ωB97M-V/SMD//B3LYP-D4 with no outer waters gives the aqueous conversion of [Ni(H3SiO4)(OH)(H2O)4] (octahedral, triplet, ligand bound by 1 O, protonated at O ×3) to [Ni(H3SiO4)(OH)(H2O)3] (square pyramidal, triplet, ligand bound by 1 O, protonated at O ×3) (balanced by liquid water; ligand, in any protonation state: silicate) (remark: not checked against measurements) a ΔG⦵ at 25 °C of 20.1 kJ mol⁻¹.

r2SCAN+rVV10//rev-vdW-DF2 gives CN adsorbed on Co/Si-terminated CoSi(100) (1.17 nm² surface supercell) (remark: not checked against measurements; at best metastable in rev-vdW-DF2; a forced packing, past saturation; the slab's lower magnetic state isn't used) a ΔEf per adsorbate at θ = 13.7 nm⁻² (ref. CH4(g), NH3(g), H2(g)) of 3.78 eV.

r2SCAN+rVV10 gives the band of the O-H stretch of OH bonded to Si (one mode per cell) at the reacting site after the step O-H* + (O)2HfCl2* → (O)3HfCl* + HCl (earlier: HfCl4 binds at O-H and loses Cl as HCl, then the grafted group loses Cl as HCl to another O-H) on amorphous SiO2 with 4.1 OH per nm² (1.5 nm² cell) (remark: not checked against measurements; one small patch, and a learned potential made the glass; the product may have lower forms) an IR band intensity per simulation cell (electric field along the surface normal) of 45 km/mol.

r2SCAN + spin-orbit coupling + Boltzmann transport with a constant mean free path gives D023-ZrGa3 (I4/mmm) (r2SCAN structure) (remark: not checked against measurements) a transverse orbital magnetoresistance Δρ/ρ at Bλ = 100 T nm (averaged over three axes) of 1.2 %, a transverse orbital magnetoresistance Δρ/ρ at Bλ = 1000 T nm (averaged over three axes) of 40 %, a longitudinal orbital MR ratio [ρ(B) − ρ(0)]/ρ(0) at Bℓ = 100 T nm, three-axis mean of 0.77 % and a longitudinal orbital MR ratio [ρ(B) − ρ(0)]/ρ(0) at Bℓ = 1000 T nm, three-axis mean of 22 %.